compound & space group & system & functional & remark & result \\
\hline
bare rutile SnO2(110) & - & ordered monolayer of the thiol C12H26S (R-SH → RS* + H*, R = dodecyl, H* on a surface anion), 4.66 molecules/nm², 2 per cell & r2SCAN+rVV10 on rev-vdW-DF2 geometries & this kind of calculation missed its lab check; sensitive to the slab's thickness; such changes were mostly too negative; the slab's gap closes, so charge may pass between its sides & coating-induced work function change Δφ from the vacuum level shift under flat-band conditions -2.34 eV \\
the aqueous cleavage of the Si-H bond of Si(OH)2F-H by F⁻ & - & 3 further explicit waters, etchant at 1 mol/L, an alternative to the lowest path found, associative path & ωB97M-V/SMD//B3LYP-D4 & this method missed its lab check & ΔG‡ at 25 °C (maximum rise in G from the reactants or any prior minimum) 91.0 kJ mol⁻¹ \\
NH4⁺-assisted cleavage by F⁻ of the Si–O bond in a Si(OSiH3)F2-OSiH3 cluster representing SiO2 in water & - & 3 additional explicit water molecules, 1 M preassociated etchant, associative pathway & ωB97M-V/SMD//B3LYP-D4 & this method missed its lab check & ΔG(INT4) vs. separated reactants (adduct, 25 °C) 28.9 kJ mol⁻¹; Gibbs free energy of the product complex relative to the separated reactants at 25 °C -1.1 kJ mol⁻¹ \\
Al5La4Br2 & Cmmm, no. 65 & r²SCAN geometry, c < a < b setting & PBEsol + Boltzmann transport with a constant mean free path & the same calculation in r2SCAN missed its lab check; so anisotropic that a polycrystal's value can lie far from the mean & low-field ordinary Hall constant at 295 K for a field applied along the a direction (positive if hole-like) -7.14 ×10⁻¹⁰ m³/C; low-field ordinary Hall constant at 295 K for a field applied along the b direction (positive if hole-like) 0.395 ×10⁻¹⁰ m³/C; ordinary Hall resistivity per unit field ρ_H/B at 295 K for weak B along c (negative for electron-like conduction) -3.99 ×10⁻¹⁰ m³/C; direction-averaged ordinary low-field Hall coefficient R_H at 295 K (negative for electrons) -3.58 ×10⁻¹⁰ m³/C \\
pair of neutral Ne and Rb atoms in vacuum & - & minimum-energy electronic state among those found & scalar-relativistic r2SCAN & - & highest occupied molecular orbital (HOMO) energy at r = 3 Å -2.41 eV \\
porous carbon-doped oxide (SiCOH) with a methyl-to-silicon ratio of 2:3 (Si27C18O45H54 supercell) & - & reaction Si-O + NH3 → Si-NH2 + H-O of one molecule with one Si-O bond, one site selected for low final-state energy, d(Si–O) = 1.63 Å, ∠Si–O–Si = 138°, attacked Si with 3 O and 1 C neighbors, leaving O with 2 Si & r2SCAN+rVV10 & this method missed its lab check on reaction energies; the glass is a bond-switching model & energy of reaction from the separated gas molecule and glass, negative when energetically favored 0.16 eV \\
Sn2Mg2Ba & P4/nmm, no. 129 & r2SCAN-relaxed structure & r2SCAN + Boltzmann transport with a constant relaxation time & this method missed its lab check on Hall coefficients for a constant mean free path; a component's sign depends on the scattering that is assumed; may not be converged; so anisotropic that a polycrystal's value can lie far from the mean & low-field ordinary Hall constant at 295 K for a field applied along the a direction (positive if hole-like) 17.8 ×10⁻¹⁰ m³/C; ordinary Hall resistivity per unit field ρ_H/B at 295 K for weak B along c (negative for electron-like conduction) -0.118 ×10⁻¹⁰ m³/C; direction-averaged ordinary low-field Hall coefficient R_H at 295 K (negative for electrons) 11.8 ×10⁻¹⁰ m³/C \\
2H-WSe2 (space group P63/mmc) with As replacing 1% of the Se atoms (3.2×10²⁰ cm⁻³) & - & layered bulk, neutral dopants in a periodic supercell, undoped r2SCAN+rVV10 lattice parameters, without SOC & TASK on r2SCAN+rVV10 geometries & not checked against measurements & band velocity renormalization v/v_undoped at the Fermi surface (corrected for Brillouin-zone folding) 0.96; Bloch character of the unfolded band at the Fermi energy 81 %; As character of the band at the Fermi surface 3.2 %; projected weight of the undoped band on the atom to be replaced, at the Fermi surface 0.3 % \\
Sb single atom + 2 V_S2 (adjacent columns) in free-standing 1H-MoS2 monolayer & - & adsorption site, 77-atom periodic sheet & HSE06+rVV10 on r2SCAN+rVV10 geometries & - & ε_HOMO relative to E_vac on the atom's side -6.13 eV; absolute LUMO level on the vacuum scale, atom side -5.42 eV \\
amorphous indium gallium zinc oxide with an atomic ratio of In:Ga:Zn = 1:2:1 & - & In atom (neighbours O at 2.07, 2.12, 2.21, 2.23, 2.24 and 2.40 Å; nearest metal Ga at 3.03 Å; 2.66 Å from the defect) at interstitial H (charge +1; as a hydroxyl; nearest metals In at 2.7 Å, Ga at 2.9 Å, In at 2.9 Å, Ga at 3.2 Å and Ga at 3.3 Å) & LAK on r2SCAN geometries & such values missed their lab check, which had only other elements; a learned potential made the glass; includes a lasting rearrangement of the glass; the sign means little, as η is near 1 & C_Q(¹¹⁵In) 172 MHz; electric-field-gradient (EFG) asymmetry η 0.88 \\
AlN(10-10) with all Al on-top sites singly occupied by NH2 and all N on-top sites by H & - & band of the Al-N stretch of NH2 bonded to Al (mixed with the motion of the slab's own bonds; one mode per cell) at the reacting site after the step N-H* + SiMe3(NMe2) → N-SiMe3* + HNMe2, computational cell 0.9 nm² in area & rev-vdW-DF2 & not checked against measurements; the product may have lower forms & surface-normal component of the infrared intensity per cell 19 km/mol \\
clean c(4×4)α-reconstructed GaAs(001) surface & - & reaction CBr4(g) → CBr3* + Br* (dissociative adsorption; CBr3 goes to the As atom and Br to the Ga atom) at the two atoms of one dimer (bare Ga and bare As), mid-block dimer, 1.28 nm² periodic cell & r2SCAN+rVV10 & - & TS distance between the C and As atoms that become bonded 4.17 Å; TS distance between the Br and Ga atoms that become bonded 2.48 Å; R(C-Br) in the transition-state geometry, bond broken 2.38 Å; lower bound on the imaginary frequency of the transition state 134 cm-1 \\
α-aluminum(III) oxide & R-3c, no. 167 & point defect P_Al, charge -2, atom: Al with 6 O at 1.82 to 2.35 Å, 2.5 Å from the defect & PBEsol ΔSCF on r2SCAN geometries & such values missed their lab check, which had only other elements & Al 2p XPS chemical shift relative to the defect-free host -0.81 eV \\
the gas-phase ion-pair formation e⁻ + C6HF5 → C6F5⁺ + H⁻ + e⁻ & - & parent molecule: pentafluorobenzene & r2SCAN-D4//ωB97X-D3(BJ) & not checked against measurements; a ground state's spin is unsure & thermodynamic threshold (T = 0 K) 13.52 eV \\
Al(CH3)2* + RuCl2(CO)3* → Al(CH3)2Cl* + RuCl(CO)3* on Ru(0001) & - & - & harmonic transition-state theory on r2SCAN+rVV10//rev-vdW-DF2 & the same calculation in rev-vdW-DF2 missed its lab check on barriers; only an estimate, as no saddle converged & log10 of the forward rate constant in site⁻¹ s⁻¹ at 200 °C and unit coverages 10.8; log10 of the forward rate constant in site⁻¹ s⁻¹ at 300 °C and unit coverages 10.9; log10 of the forward rate constant in site⁻¹ s⁻¹ at 400 °C and unit coverages 11.0; log10 of the reverse rate constant in s⁻¹ at 300 °C, per site at unit coverages 7.5 \\
silicon carbodiimide nitride (Si2CN4) & Aea2, no. 41 & point defect Li_i & HSE06 & - & Li–N nearest-neighbour bond length for charge +1 2.18 Å \\
interfacial Cl at coincident Mo(001)/TiN(001) & - & 1 solute per 0.79 nm², 8:9 surface unit cell match, twist angle 45°, TiN strain -0.7% and -0.7% & r²SCAN & not checked against measurements; an idealized interface, with no sites tried inside the TiN & E_seg,FS (solute, bulk Mo substitutional site to TiN fracture surface, negative if bound) -5.96 eV \\
low-density a-InGaZnO4 (ρ = 5.24 g/cm³) & - & O atom (bonded to 1 Ga and 3 Zn; 3.51 Å from the defect) at interstitial H (charge +1; as a hydroxyl; nearest metals In at 2.6 Å, Zn at 2.7 Å, Zn at 2.7 Å, Zn at 2.7 Å and Ga at 3.3 Å) & HSE06 on r2SCAN geometries & such values missed their lab check; a learned potential made the glass & ¹⁷O quadrupolar coupling constant C_Q 1.71 MHz \\
a shorted capacitor of wurtzite Ga0.67Sc0.33N (0001) between N-ended TiN(111) electrodes & - & 8 cation planes thick, ordered alloy with zigzag chains of the rarer cation, rock-salt TiN strained to fit the film, abrupt single-domain model & r2SCAN+rVV10 & not checked against measurements & polarisation along the film normal at mid-thickness as a proportion of its bulk value 97 % \\
bare monoclinic HfO2(001) & - & etch step NF3(g) → F (on 2 Hf) + NF2 (on 1 Hf) (NF3 breaking its N-F bond), 1.06 nm² cell & r2SCAN+rVV10 & the surface is metastable, as it has a lower form & TS Bader partial charge on the reacting Hf atom 2.69 e; TS Bader partial charge on the reacting O atom -1.32 e; TS Bader partial charge on the reacting N atom 0.87 e; TS Bader partial charge on the reacting F atom -0.55 e \\
gas-phase addition Mo((CH3)3CN)2(N(CH3)2)2 + NH3 → Mo((CH3)3CNH)((CH3)3CN)(N(CH3)2)2(NH2) & - & - & PBE0-D3(BJ)//ωB97X-D3(BJ) & not checked against measurements & enthalpy of reaction at 298 K 29.5 kJ mol⁻¹ \\
Zn2Sr & Imma, no. 74 & after r2SCAN structural relaxation, unit cell with a < c < b & r²SCAN & - & specific Sharvin conductance, (001) plane 0.376 ×10¹⁵ S/m²; specific Sharvin conductance, (100) plane 0.367 ×10¹⁵ S/m²; specific Sharvin conductance, (010) plane 0.383 ×10¹⁵ S/m²; specific Sharvin conductance, (110) plane 0.371 ×10¹⁵ S/m²; specific Sharvin conductance, (101) plane 0.375 ×10¹⁵ S/m²; specific Sharvin conductance, (011) plane 0.377 ×10¹⁵ S/m² \\
tetragonal zirconium(IV) oxide & - & point defect Mn_Zr, Δμ_i = 0 for all elements, relative to the elemental phases & HSE06 & a hybrid suits this metal reservoir poorly; not checked against measurements & formation energy with the Fermi level at midgap 5.65 eV; stable charge state q at midgap E_F -2 e; formation energy (charge +3, Fermi level at VBM) 5.00 eV; formation energy (charge +2, Fermi level at VBM) 5.15 eV; formation energy (charge +1, Fermi level at VBM) 5.76 eV; formation energy (charge 0, Fermi level at VBM) 6.68 eV \\
ALD surface step H2O* + Br* → HBr* + OH* on Mo(110) with 6.2 nm⁻² of preadsorbed Br & - & slab area 1.12 × 10⁻¹⁴ cm² per cell & harmonic transition-state theory on r2SCAN+rVV10//rev-vdW-DF2 & the same calculation in rev-vdW-DF2 missed its lab check on clean surfaces' barriers; the barrier may be too high, as the path starts above the reactants' lowest state; the saddle is mainly another motion than the bond's breaking & log10 of the forward rate constant in site⁻¹ s⁻¹ at 200 °C and unit coverages -5.8; log10 of the forward rate constant in site⁻¹ s⁻¹ at 300 °C and unit coverages -2.8; log10 of the forward rate constant in site⁻¹ s⁻¹ at 400 °C and unit coverages -0.7; log10 of the reverse rate constant in s⁻¹ at 300 °C, per site at unit coverages 6.4 \\